{"formula": "In1 Ni3 (311) surface", "sg": "Pm3̄m", "case": "5.6 Å thin film", "xc": "HSE06 hybrid DFT", "density of states within about 0.2 eV of the Fermi level [states/eV per atom]": 0.243, "spin polarisation near the Fermi level [%]": -5.93}
{"formula": "CoAuAgSn2", "sg": "P3m1", "case": "(11-20) surface, 6.5 Å film", "xc": "r2SCAN meta-GGA", "density of states within about 0.2 eV of the Fermi level [states/eV per atom]": 0.457, "spin polarisation near the Fermi level [%]": -11.77, "largest spin moment on one atom [μB]": 1.575}
{"formula": "Ag2 Cr1 O2 (101̄0) surface", "sg": "P3̄m1", "case": "10.1 Å thin film", "xc": "HSE06 hybrid DFT", "density of states within about 0.2 eV of the Fermi level [states/eV per atom]": 0.108, "spin polarisation near the Fermi level [%]": 61.01, "largest spin moment on one atom [μB]": 2.601}
{"formula": "V2Au", "sg": "C2/m", "case": "(001) surface, 11.8 Å film", "xc": "GGA-PBEsol", "density of states within about 0.2 eV of the Fermi level [states/eV per atom]": 1.109}
{"formula": "Al3 Pt1 Ru2 (101) surface", "sg": "P4/mmm", "case": "8.6 Å thin film", "xc": "HSE06 hybrid DFT", "density of states within about 0.2 eV of the Fermi level [states/eV per atom]": 0.312}
{"formula": "Ir5 Rh4 (001) surface", "sg": "I4/mmm", "case": "5.7 Å thin film", "xc": "vdW-DF", "remark": "doubtful", "density of states within about 0.2 eV of the Fermi level [states/eV per atom]": 1.460}
{"formula": "Sc5 Si3 (101) surface", "sg": "I4/mcm", "case": "11.9 Å thin film", "xc": "r2SCAN meta-GGA", "density of states within about 0.2 eV of the Fermi level [states/eV per atom]": 0.943}
{"formula": "Fe1 Ge2 Y1 (112̄0) surface", "sg": "R3̄m", "case": "8.0 Å thin film", "xc": "HSE06 hybrid DFT", "remark": "not the ground state", "density of states within about 0.2 eV of the Fermi level [states/eV per atom]": 0.237, "spin polarisation near the Fermi level [%]": -20.02, "largest spin moment on one atom [μB]": 2.917}
{"formula": "Mo2PtPd6", "sg": "C2/m", "xc": "r2SCAN meta-GGA", "density of states within about 0.2 eV of the Fermi level [states/eV per atom]": 0.892}
{"formula": "Ag1 Ca2 In1 (110) surface", "sg": "Fm3̄m", "case": "7.9 Å thin film", "xc": "HISS", "density of states within about 0.2 eV of the Fermi level [states/eV per atom]": 0.513}
{"formula": "Al3 Sc5 (100) surface", "sg": "I4/mmm", "case": "6.5 Å thin film", "xc": "DFT-LDA", "density of states within about 0.2 eV of the Fermi level [states/eV per atom]": 1.483}
{"formula": "Ga3 Rh1 Sc4 (110) surface", "sg": "P4/mmm", "case": "4.7 Å thin film", "xc": "r2SCAN+SOC", "density of states within about 0.2 eV of the Fermi level [states/eV per atom]": 0.990}
{"formula": "Co1 Ni2 Pd1 (112̄0) surface", "sg": "P6̄m2", "case": "6.4 Å thin film", "xc": "vdW-DF-C09", "density of states within about 0.2 eV of the Fermi level [states/eV per atom]": 1.341, "spin polarisation near the Fermi level [%]": -70.74, "largest spin moment on one atom [μB]": 1.962}
{"formula": "In4 Sc1 Y3", "case": "(110) slab, ~10 Å thick, outermost In replaced by Zn", "xc": "DFT-LDA", "density of states within about 0.2 eV of the Fermi level [states/eV per atom]": 1.125}
{"formula": "Y3PS2", "sg": "P-3m1", "xc": "GGA-PBEsol", "density of states within about 0.2 eV of the Fermi level [states/eV per atom]": 0.360, "shear modulus (Hill average) [GPa]": 58.79, "Young's modulus (Hill average) [GPa]": 147.2, "elastic constant C11 [GPa]": 173.9, "elastic constant C12 [GPa]": 50.87, "elastic constant C13 [GPa]": 73.41}
{"formula": "Au1 Ba1 Ni1 P1 (101) surface", "sg": "P4/nmm", "case": "7.3 Å thin film", "xc": "GAM", "remark": "doubtful", "density of states within about 0.2 eV of the Fermi level [states/eV per atom]": 0.738}
{"formula": "Al4 Ir1 Ni2 Pt1 (100) surface", "sg": "I4mm", "case": "8.1 Å thin film", "xc": "GGA-PBEsol", "density of states within about 0.2 eV of the Fermi level [states/eV per atom]": 0.388}
{"formula": "Gd1 Mn2 Si2 (100) surface", "sg": "I4/mmm", "case": "7.7 Å thin film", "xc": "r2SCAN meta-GGA", "density of states within about 0.2 eV of the Fermi level [states/eV per atom]": 0.505, "spin polarisation near the Fermi level [%]": 8.71, "largest spin moment on one atom [μB]": 7.308}
{"formula": "Al4 Mo1 Ti1", "case": "(001) slab, ~12 Å thick ({001} of the parent tetragonal lattice), outermost Ti replaced by Nb", "xc": "r2SCAN meta-GGA", "density of states within about 0.2 eV of the Fermi level [states/eV per atom]": 0.631}
{"formula": "simple cubic Po", "xc": "DFT-LDA", "density of states within about 0.2 eV of the Fermi level [states/eV per atom]": 0.590, "mean Fermi velocity [10⁵ m/s]": 15.71}
{"formula": "C2 Nb1 Ti1", "sg": "P4/mmm", "xc": "optB88-vdW", "density of states within about 0.2 eV of the Fermi level [states/eV per atom]": 0.332, "mean Fermi velocity [10⁵ m/s]": 6.218}
{"formula": "Ru3 Ti2 Zr1", "sg": "P4/mmm", "xc": "GGA-PBEsol", "density of states within about 0.2 eV of the Fermi level [states/eV per atom]": 0.281, "shear modulus (Hill average) [GPa]": 98.44, "Young's modulus (Hill average) [GPa]": 256.9, "elastic constant C11 [GPa]": 401.9, "elastic constant C12 [GPa]": 116.2, "elastic constant C13 [GPa]": 136.7}
{"formula": "Hf4CN3", "sg": "P4/mmm", "case": "(110) surface, 6.8 Å film", "xc": "HSE06 hybrid DFT", "remark": "doubtful", "density of states within about 0.2 eV of the Fermi level [states/eV per atom]": 0.157}
{"formula": "Ga3 In1 La4 (112̄0) surface", "sg": "R3̄m", "case": "8.0 Å thin film", "xc": "HSE12s", "remark": "doubtful: the cell's symmetry or starting geometry may have kept it from a lower structure", "density of states within about 0.2 eV of the Fermi level [states/eV per atom]": 0.987}
{"formula": "N1 Sn1 Zr3", "sg": "Cmcm", "xc": "r2SCAN meta-GGA", "density of states within about 0.2 eV of the Fermi level [states/eV per atom]": 0.420}
{"formula": "Ge1 Ni3 Si2", "case": "(001) slab, ~8 Å thick ({101} of the parent tetragonal lattice), outermost Ni replaced by Pt", "xc": "DFT-LDA", "density of states within about 0.2 eV of the Fermi level [states/eV per atom]": 0.452}
{"formula": "Ca8 Y1 (001) surface", "sg": "I4/mmm", "case": "5.4 Å thin film", "xc": "HSE06 hybrid DFT", "remark": "doubtful", "density of states within about 0.2 eV of the Fermi level [states/eV per atom]": 1.046}
{"formula": "VIrCuGa", "sg": "F-43m", "case": "(110) surface, 6.3 Å film", "xc": "r2SCAN meta-GGA", "density of states within about 0.2 eV of the Fermi level [states/eV per atom]": 0.805}
{"formula": "Cr1 Ru4 Ti3 (110) surface", "sg": "P4/mmm", "case": "8.6 Å thin film", "xc": "GGA-PBEsol", "density of states within about 0.2 eV of the Fermi level [states/eV per atom]": 0.994, "spin polarisation near the Fermi level [%]": 20.79, "largest spin moment on one atom [μB]": 1.932}
{"formula": "Pt1 Rh2 Ru1 (100) surface", "sg": "I4/mmm", "case": "9.5 Å thin film", "xc": "GGA-PBEsol", "density of states within about 0.2 eV of the Fermi level [states/eV per atom]": 1.339}
{"formula": "Al3 Ta2", "case": "(100) slab, ~9 Å thick, outermost Al replaced by Cu", "xc": "HSE06 hybrid DFT", "density of states within about 0.2 eV of the Fermi level [states/eV per atom]": 0.305}
{"formula": "Ag2 Pt1 Y1", "sg": "I4/mmm", "xc": "HSE06 hybrid DFT", "density of states within about 0.2 eV of the Fermi level [states/eV per atom]": 0.269, "mean Fermi velocity [10⁵ m/s]": 7.300}